Calculated properties

compound  case  method  remark  harmonic wavenumber [cm^-1]
amorphous SiO2 with 4.1 OH per nm²  band of the O-H stretch of hydrogen-bonded OH bonded to Si (the lower in wavenumber of 2 such; one mode per cell) at the reacting site before the step O-H* + O-SiH3* → (O)2SiH2* + H2 (earlier: SiH3(NiPr2) binds at O-H and loses NiPr2 as HNiPr2), 1.5 nm² cell  PBEsol  such values missed their lab check in r2SCAN+rVV10; one small patch, and a learned potential made the glass  3197